Calculated properties

Within HSE06, Mn4WNb (space group P-3m1) is found to have a theoretical E_gap of 0.0 eV.
P substituting for Ge (site 4 of 4) in SnGe (space group Cm) (1 in 16) was studied in r2SCAN+SOC, where its DOS within ~0.4 eV of EF equals 0.195 states/eV per atom.
Within PET-MAD-S 1.6 (machine-learned potential), a Li substitutional on Zn (site 3 of 3) in Zn3AuSc4 (space group P4/mmm) (1 in 12) is found to have a substitution energy E_sub of 0.9 eV.
Mo substituting for Ga in GaS (space group R-3m) (1 in 14) was studied in r2SCAN+D3(BJ)-ATM, where its substitution energy E_sub equals 3.1 eV.
A (010)-oriented surface of PtRhGe2 (space group Pmn21) (11.1 Å film) was studied in PBEsol, where its surface energy per unit area equals 2.1 J m⁻².
Within PBEsol, a neutral As-site vacancy (site 7 of 7) in Al5Ga3PAs7 (space group Pm) (32-atom cell, from the pure elements) is found to have a formation energy of 3.6 eV.
A neutral B antisite on the Rh site in Rh6Ti2B (space group Fm-3m) (36-atom cell) was studied in HSE06, where its DOS within ~0.4 eV of EF equals 0.369 states/eV per atom.
Within HSE06, B substituting for Zn in a sheet of ZnMoO4 (1 in 6) (remark: doubtful: it includes the strain energy of another functional's geometry) is found to have a substitution energy E_sub of -0.1 eV.
A Cr substitutional on Cu in copper(II) oxide (CuO) (space group P42/mmc) (1 in 16) was studied in r2SCAN+rVV10 (remark: doubtful: it includes the strain energy of another functional's geometry), where its substitution energy E_sub equals -3.9 eV.
Zn substituting for Ge in Sr2Ir2GaGe (space group P4mm) (1 in 4) was studied in HSE06, where its DOS within ~0.4 eV of EF equals 0.341 states/eV per atom.
A (100)-oriented surface of TaBa2As3 (space group Cmcm) (19.2 Å film) was studied in HISS (remark: doubtful: it includes the strain energy of another functional's geometry), where its surface energy per unit area equals 0.6 J m⁻².
The (100) surface of CaCu2GeS4 (space group I-42m) (8.7 Å film) was studied in PBEsol, where its ionization potential (IP) equals 5.0 eV.
Ca4SrO5 (space group C2/m) was studied in LDA, where its reciprocal of the direction-averaged inverse hole effective mass equals 0.807 m0.
Se substituting for Sb in Ca3NSb (space group P63/mmc) (1 in 6) was studied in r2SCAN, where its a-axis length equals 6.813 Å, its c-axis lattice parameter equals 6.004 Å, its average distance from the impurity site to the 12 nearest atoms equals 3.556 Å and its ΔV/V (per-atom volumes) equals -0.513 %.
Within PBEsol, a Li substitutional on Mg (site 1 of 2) in Rh4FeZrMg2 (space group P4/mmm) (1 in 8) is found to have a DOS within ~0.4 eV of EF of 0.427 states/eV per atom, a spin polarization near the Fermi level of 6.97 %, a cell spin magnetic moment of 16.68 μ_B and a maximum local spin moment of 3.215 μ_B.
A neutral N-site vacancy (next to 3 Hf and 1 Ti) in TiHfN2 (space group R3m) (28-atom cell) was studied in r2SCAN, where its average outward breathing displacement of the defect's nearest neighbours equals 0.065 Å and its maximum host-atom displacement Δr_max equals 0.144 Å.
Within PET-MAD-S 1.6 (machine-learned potential), Sn2SrBa3Te6 (space group P1) (remark: doubtful: the cells may differ in a second way, such as a distortion that only some of them made, so their differences needn't come from the stated change) is found to have a ΔE_mix vs. C2/c Ba2SnTe3 and C2/c Sr2SnTe3 of 3.844 meV per atom.
Within PBEsol, a neutral Br-site vacancy (3-fold site) in Rb2PoBr6 (space group I4/m) (36-atom cell) is found to have a cell spin magnetic moment of 1 μ_B and a maximum local spin moment of 0.338 μ_B.
Within r2SCAN+rVV10, an O substitutional on N in AgRhBa2N (space group P4/mmm) (1 in 6) is found to have a DOS within ~0.4 eV of EF of 0.386 states/eV per atom.
Within r2SCAN, Ni2Ta2GeSi (space group Pmc21) is found to have an a-axis length of 3.704 Å, a b-axis lattice constant of 7.086 Å, a c-axis lattice parameter of 6.224 Å, a volumetric mass density of 11.79 g/cm^3, an average nearest-neighbor distance of 2.413 Å and a shortest interatomic contact of 2.268 Å.
A S substitutional on O (site 2 of 4) in Ta2ZrBa3O9 (space group P4/mmm) (1 in 18) was studied in PBEsol, where its DOS within ~0.4 eV of EF equals 0.189 states/eV per atom.
Within HSE06, a (001)-oriented surface of Ti2HfSb (space group Cmcm) (7.8 Å film) is found to have a DOS within ~0.2 eV of EF of 0.802 states/eV per atom.
Within r2SCAN, Ag substituting for Au in Au2In3 (space group P-3m1) (25% Ag) is found to have an a-axis length of 4.600 Å, a c-axis lattice parameter of 6.331 Å, an average distance from the impurity site to the 11 nearest atoms of 3.141 Å and a ΔV/V (per-atom volumes) of -0.181 %.
The (110) surface of Ba4Mg3Ag (space group P4/mmm) (11.9 Å film) was studied in HSE06, where its theoretical E_gap equals 0.0 eV.